Simulation summary

compound & space group & case & method & remark & result \\
\hline
monoclinic HfO2 & P21/c & interstitial C, charge +3, spin 1/2, about C1 symmetry, nucleus: O with 4 Hf at 2.10 to 2.29 Å, 2.44 Å from the atom with the most spin & PBEsol on HSE06 geometries & this charge is never the stable one & isotropic ¹⁷O hyperfine coupling a -19.7 MHz; axial ¹⁷O hyperfine coupling b (A∥ = a + 2b) -7.07 MHz; quadrupole coupling eQVzz/h of ¹⁷O -1.17 MHz; net spin on the atom (in its Voronoi cell) 0.050 electrons \\
C$_2$H$_6$ on the clean bixbyite In$_2$O$_3$(111) surface & - & adsorbed as the whole molecule, 0.56 per square nanometre & rev-vdW-DF2//r2SCAN+rVV10 & - & adsorption energy (negative if bound) -0.30 eV \\
bare Rh(111) slab & - & surface Rh atom (bonded to 9 Rh, and to Hf of the adsorbate; level with the adsorbate-free surface's top heavy atom) beside the adsorbed product of the step Hf(NMe2)4 → Hf(NMe2)3* + NMe2*, θ = 1.01 nm⁻² & r2SCAN ΔSCF on r2SCAN+rVV10 geometries & its lab check passed, but had no case like this; the product may have lower forms & core-level Rh 3d5/2 binding energy (from the Fermi level, calibrated to one measured line) 306.95 eV; core-level Rh 3d5/2 binding-energy shift (relative to the substrate's own line) -0.27 eV; initial-state part of the Rh 3d5/2 shift (relative to the substrate's own line) -0.51 eV; final-state (screening) part of the Rh 3d5/2 shift (relative to the substrate's own line) 0.24 eV \\
amorphous InGaZnO4 & - & O atom (neighbours Ga at 1.85 Å (which has 4 O), Ga at 1.95 Å (5 O), In at 2.11 Å (4 O); 2.51 Å from the defect) at an O vacancy (charge +1; the missing O was bonded to 3 In and 1 Ga; nearest metals In at 2.1 Å, In at 2.2 Å, In at 2.3 Å, Ga at 2.3 Å and Ga at 3.3 Å) & HSE06 on r2SCAN geometries & a learned potential made the glass; it may ionize in a larger cell; this form is never the stable one in HSE06 & net s spin on the atom (in its PAW sphere) 0.008 electrons; net p spin on the atom (in its PAW sphere) 0.029 electrons \\
hydroxyl-terminated α-Al$_2$O$_3$(0001) at a bridging OH coverage of 15.3 nm⁻² & - & Al atom (in AlCl; bonded to Cl, and to 3 O of the surface) of the adsorbed product of the step O-H* + O-AlMeCl* → (O)2AlCl* + CH4 (earlier: AlMe2Cl monomer binds at O-H and loses Me as CH4), θ = 0.73 nm⁻² & HSE06 ΔSCF on r2SCAN+rVV10 geometries & its lab check passed, but had no case like this; its calibration, in a metal, may not carry over; the product may have lower forms & core-level Al 2p3/2 binding energy (from the vacuum level of the adsorbate-free surface, calibrated to one measured line) 77.98 eV \\
a-Si$_3$N$_4$ surface bearing 4.3 NH$_2$ groups and 4.3 NH groups per nm² & - & reaction N-H* + HfCl4 → N-HfCl3* + HCl at a full inhibitor layer of benzotriazole (bound by benzotriazole + NH2* → C6H4N3* + NH3; 3.4 per nm²), supercell area 1.16 nm², p$_{gas}$ = 10 Pa & transition-state theory on ωB97M-V//r2SCAN+rVV10 & not checked against measurements; from a constrained structure, not a true saddle; its edge-sharing tetrahedra may be unusually reactive; one patch of a glass that a learned potential made; the slab has a lower form; with estimated vibrations & log10 of the rate constant of the reaction from the adsorbed state in s⁻¹ (250 °C) -5.9 \\
the gas-phase ion-pair formation e⁻ + SH(OiPr) → SH⁻ + OiPr⁺ (rearranged) + e⁻ & - & - & B2GP-PLYP-D3(BJ)//ωB97X-D3(BJ) & not checked against measurements & thermochemical threshold energy at 0 K 5.96 eV \\
Ti(0001) slab with a single Ta-for-Ti substitution at 2.2 Å depth & - & - & RPBE on rescaled rev-vdW-DF2 geometries & the same calculation in rev-vdW-DF2 missed its lab check on pure metals; magnetic, but relaxed without spin; reference state: magnetic, but relaxed without spin & segregation energy (from the like site 4.5 Å deep, negative if this site is favored) -0.02 eV \\
bare Cu(111) slab & - & O atom (in O3Ru; bonded to Ru, and to 3 Cu of the surface; one of 2 alike) of the adsorbed product of the step RuO4 → RuO3* + O*, θ = 1.14 nm⁻² & PBEsol ΔSCF on r2SCAN+rVV10 geometries & not checked against measurements; the product may have lower forms & core-level O 1s binding-energy shift (relative to O bonded to Ru in gaseous RuO4, after adding the adsorbate-free surface's work function) -4.37 eV \\
amorphous Ga$_2$O$_3$ & - & Ga atom (bonded to 4 O; 3.38 Å from the defect) at an O vacancy holding one H (charge +1; as H on metal; the missing O was bonded to 3 Ga; nearest metals Ga at 1.7 Å, Ga at 1.9 Å, Ga at 2.5 Å, Ga at 3.1 Å and Ga at 3.5 Å) & HSE06 on r2SCAN geometries & such values missed their lab check; a learned potential made the glass; the sign means little, as η is near 1 & quadrupole coupling C_Q of ⁷¹Ga -12.0 MHz \\
the gas-phase dissociative electron attachment e⁻ + ReOF5 → ReF5 + O⁻ & - & - & ωB97M-V//ωB97X-D3(BJ) & not checked against measurements; far from the other functionals & thermochemical threshold energy at 0 K 3.11 eV \\
H$_2$S on amorphous SiO$_2$ bearing 4.1 nm⁻² F & - & adsorbed as the whole molecule, 0.69 per square nanometre & ωB97M-V//r2SCAN+rVV10 & not checked against measurements; one small patch, and a learned potential made the glass; the surface is metastable, as it has a lower form & adsorption energy (negative if bound) -0.31 eV \\
gallium-doped wurtzite Al$_{0.67}$Sc$_{0.33}$N (16.7% of cation sites) & - & (0001) thin film under -3% biaxial strain, one quasirandom Al$_{24}$Sc$_{16}$Ga$_8$N$_{48}$ supercell & HSE06 on r2SCAN+rVV10 geometries & this method missed its lab check & calculated band gap (counting any defect levels) 4.79 eV \\
C1 Si1 & P6$_3$mc & 4H phase, strain applied normal to the (0001) plane with in-plane lattice vectors fixed & DFT (PBEsol) & - & true tensile stress (at 1.2% tensile strain) 6.37 GPa; true tensile stress (at 3% tensile strain) 15.3 GPa; true tensile stress (at 6% tensile strain) 28.1 GPa; true tensile stress (at 9% tensile strain) 38.1 GPa; true tensile stress (at 12% tensile strain) 44.9 GPa; true tensile stress (at 15% tensile strain) 47.7 GPa \\
organosilicate glass (SiCOH) with 25% of its bridges as Si-CH$_2$-Si (Si$_{32}$C$_{16}$O$_{48}$H$_{32}$ model) & - & reaction Si-O + HCl → Si-Cl + H-O of one molecule with one Si-O bond, for one 1.63 Å Si–O bond selected for low transition-state energy, attacked Si coordinated by 3 O and 1 C, leaving O by 2 Si, Si–O–Si angle 130° & transition-state theory on r2SCAN+rVV10 & not checked against measurements; the glass is a bond-switching model; may be several orders of magnitude too high; rough, as the saddle's unstable mode wasn't resolved; the attacked bond doesn't fully break; no tunnelling or back reaction & log10 of the rate constant in s⁻¹ (once the molecule is beside the bond, 25 °C) -11.0; log10 of the rate per bond in s⁻¹ (in equilibrium with the gas at 1 bar, 25 °C) -11.1 \\
single gas-phase pair of neutral Mg and Cs atoms & - & lowest-energy state found, separate α and β spatial orbitals & scalar-relativistic Hartree-Fock & unlike r2SCAN's & net number of unpaired spins (0.45 Å apart) 5; net number of unpaired spins (0.5 Å apart) 5; net number of unpaired spins (0.8 Å apart) 3; net number of unpaired spins (1 Å apart) 3; net number of unpaired spins (1.1 Å apart) 3; net number of unpaired spins (1.2 Å apart) 3 \\
clean tungsten (110) surface & - & reaction Ru(dmbd)(CO)3 → Ru(dmbd)(CO)2* + CO* (dissociative adsorption; dmbd = 2,3-dimethylbutadiene), 1.13 nm² surface cell & r2SCAN+rVV10 & - & Bader charge of the reacting Ru atom at the transition state 0.55 e; Bader charge of the reacting C atom at the transition state 0.21 e \\
In1 P1 & - & F$_\text{P}$, 1×10²⁰ cm⁻³ defects in the +2 charge state, F displaced from the lattice site on relaxation, without phonon–carrier scattering & r2SCAN + T-matrix and Boltzmann transport & this method missed its lab check on dopants that give free carriers; the defect's scattering is probably a little low; rough, as a distortion around the defect is nearly unstable & mean phonon-defect scattering rate (0.5 THz) 0.72 ns⁻¹; mean phonon-defect scattering rate (1 THz) 53 ns⁻¹; mean phonon-defect scattering rate (1.5 THz) 96 ns⁻¹; mean phonon-defect scattering rate (2 THz) 63 ns⁻¹; mean phonon-defect scattering rate (3 THz) 70 ns⁻¹ \\
reaction Ir(MeCp)(cod)(g) + 9/2 CH3CH(CH3)OH(g) → Ir(s) + 9/2 CH3C(CH3)O(g) + 7 C2H4(g) & - & cod: 1,5-cyclooctadiene & ωB97M(2) with measured sublimation enthalpies & the same calculation in ωB97M-V missed its lab check & reaction enthalpy at 298 K 5.63 eV \\
diamond (C) & - & Zn$_\text{C}$ & DD-RSH-CAM & - & transition level above valence band (+1/0) 1.25 eV; transition level below conduction band (+1/0) 4.31 eV; transition level above valence band (0/-1) 2.14 eV; transition level below conduction band (0/-1) 3.42 eV; transition level above valence band (-1/-2) 3.20 eV; transition level below conduction band (-1/-2) 2.36 eV \\
polar orthorhombic (Pca21) Hf$_{0.5}$Zr$_{0.5}$O$_2$ with Mn on 3.12% of the cation sites and compensating vacancies on 1.56% of the O sites & - & fully relaxed at zero stress, one Zr$_{16}$Hf$_{15}$MnO$_{63}$ special quasirandom structure, uniform switching path that exchanges the polar and spacer layers & r2SCAN+rVV10 & another path to the same state is lower & volume per cation site (at the transition state) 35.76 Å³; calculated band gap (at the transition state) 1.98 eV \\
dissociative attachment of a free electron to MnOCl$_2$ (gas phase, products MnOCl⁻ and Cl) & - & - & CCSD(T)//ωB97X-D3(BJ) & not checked against measurements; some of this molecule's thresholds have a large triples correction; spin-contaminated & thermochemical threshold energy at 0 K 0.19 eV \\
a-HfO$_2$/a-SiO$_2$ interface with a nearby oxygen vacancy & - & 5.4 Å into the amorphous SiO2 from interface 1, total charge 0, reaction: Si-Si + H2 → Si-H + H-Si & RPBE & one path at one site in one model; the products have a lower arrangement; not checked against measurements & energy of the final state relative to the neutral site alone and H2 in the gas 1.61 eV \\
Si & - & In$_\text{Si}$-Vac$_\text{Si}$ complex, charge -1, spin 1, about D3d symmetry, nucleus: Si with 4 Si at 2.36 to 2.38 Å, 3.94 Å from the atom with the most spin, mean of 6 alike & r2SCAN on HSE06 geometries & - & net spin on the atom (in its Voronoi cell) 0.013 electrons \\